Simulation summary

formula; symmetry; case; theory; remark; surface energy [J/m²]
Fe2MnF8(110) surface; I-42m; 10.0 Å thick film; DFT-HSE06; not the ground state; 0.51
Al2AgNi(110) surface; P4/mmm; 8.2 Å thick film; MACE-MPA-0 (machine-learned potential); -; 1.12
Zn3RhCa2(10-10) surface; P63/mmc; 13.8 Å thick film; DFT-HSE06; doubtful: it includes the strain energy of another functional's geometry; 0.72
gamma-iron disilicide(110) surface; -; 9.4 Å thick film; r2SCAN+rVV10; doubtful: it includes the strain energy of another functional's geometry; 1.91
Ga2Zr2Hf(101) surface; P4/mbm; 11.5 Å thick film; DFT-r2SCAN; -; 2.03
Bi2Si2O7(110) surface; C2/m; 11.1 Å thick film; SevenNet-0+D3(BJ) (machine-learned potential); -; 0.78
CuAgLa2(110) surface; Pmc21; 3.7 Å thick film; BEEF-vdW; doubtful: it includes the strain energy of another functional's geometry; 0.98
Ba2Ag2Sn; C2/c; (010) surface, 12.6 Å film; PET-MAD-S 1.6 (machine-learned potential); -; 0.68
Zn3AuIr2(110) surface; P4/mmm; 6.5 Å thick film; DFT-HSE06; doubtful: it includes the strain energy of another functional's geometry; 1.62
NaFrH2(100) surface; P4/nmm; 18.0 Å thick film; r2SCAN+SOC; -; 0.24
AgCrTe2; R-3m; (10-10) surface, 5.7 Å film; WC; doubtful: it includes the strain energy of another functional's geometry; 0.47
Pd3Se2(100) surface; Cmcm; 7.1 Å thick film; SOGGA; doubtful: it includes the strain energy of another functional's geometry; 0.73
Mg3Hf2; R-3m; (11-20) surface, 11.1 Å film; PET-MAD-S 1.6 (machine-learned potential); -; 1.36
YLa2Mg(110) surface; P4mm; 5.2 Å thick film; SevenNet-0 (machine-learned potential); -; 0.43
ordered Sn0.5Ge0.5Se0.5Te0.5(010) surface; R3m; 8.3 Å thick film; DFT (LDA); doubtful: it includes the strain energy of another functional's geometry; 0.40
Al6Co5Ir(010) surface; Cmmm; 6.1 Å thick film; DFT-HSE06; doubtful: it includes the strain energy of another functional's geometry; 2.59
Ga4Rh5Ti(110) surface; P4/mmm; 8.3 Å thick film; DFT-HSE06; doubtful: it includes the strain energy of another functional's geometry; 1.64
ordered Ca2NCl0.5I0.5(11-20) surface; R-3m; 7.4 Å thick film; DFT-HSE06; -; 0.73
TiBi2; I4/mcm; (101) surface, 11.2 Å film; optB86b-vdW; doubtful: it includes the strain energy of another functional's geometry; 0.90
AgY4(101) surface; I4/mmm; 6.9 Å thick film; SevenNet-l3i5 (machine-learned potential); -; 0.63
Rb2AgCl7; C2/m; (010) surface, 6.9 Å film; PET-OMAD-S (machine-learned potential); -; 0.10
Ni4IrSc5(110) surface; P4/mmm; 8.8 Å thick film; vdW-DF-cx; doubtful: it includes the strain energy of another functional's geometry; 1.86
cupric molybdate-III(001) surface; -; 11.6 Å thick film; DFT-r2SCAN; not the ground state; 0.42
ordered GeS0.4Se0.2Te0.4(010) surface; Cm; 7.9 Å thick film; DFT-r2SCAN; doubtful: it includes the strain energy of another functional's geometry; 0.14